crystal, symmetry, case, functional, remark, result
NiGe, -, "(001) thin film, thickness of about 9 Å, with substitution of the outermost Ge by Al", PBE, doubtful, electronic density of states near the Fermi level (within about 0.2 eV) 0.460 states/eV per atom
Au (110), -, 4.3 Å thick film, PBEsol, -, electronic density of states near the Fermi level (within about 0.2 eV) 0.384 states/eV per atom
rock-salt YBi, Fm-3m, "(110) surface, 8.8 Å film", vdW-DF-cx, -, electronic density of states near the Fermi level (within about 0.2 eV) 0.296 states/eV per atom
PdAu2 (001), I4/mmm, 6.0 Å thick film, PBE, "doubtful: the k-mesh, or the interpolation on it, may be too coarse", electronic density of states near the Fermi level (within about 0.2 eV) 0.449 states/eV per atom
B2 MgSc (110), Pm-3m, 7.6 Å thick film, r2SCAN+rVV10, -, electronic density of states near the Fermi level (within about 0.2 eV) 1.386 states/eV per atom
Sr2MnO4, -, "(001) film, about 12 Å thick, with Pb for the outermost Sr", LDA, -, electronic density of states near the Fermi level (within about 0.2 eV) 0.172 states/eV per atom; electron spin polarization in an energy window around E_F 84.15 %; largest single-site spin moment (m_max) 2.587 Bohr magnetons
HfZrCO, R3m, "(11-20) surface, 6.5 Å film", r2SCAN, -, electronic density of states near the Fermi level (within about 0.2 eV) 0.522 states/eV per atom
FeB-type HfSi, Pnma, "(100) surface, 3.4 Å film", RPBE, -, electronic density of states near the Fermi level (within about 0.2 eV) 0.794 states/eV per atom
WTe2, Pmn21, "freestanding sheet, number of layers: 2", LDA, -, electronic density of states near the Fermi level (within about 0.2 eV) 0.182 states/eV per atom
PtCuAl4, P4/mmm, "(101) surface, 10.1 Å film", PBE, -, electronic density of states near the Fermi level (within about 0.2 eV) 0.402 states/eV per atom
orthorhombic RuB2 (100), -, 4.3 Å thick film, PW91, -, electronic density of states near the Fermi level (within about 0.2 eV) 0.445 states/eV per atom
L10 CoPt (101), -, 13.1 Å thick film, PBE, -, electronic density of states near the Fermi level (within about 0.2 eV) 1.193 states/eV per atom; electron spin polarization in an energy window around E_F -67.86 %; largest single-site spin moment (m_max) 1.960 Bohr magnetons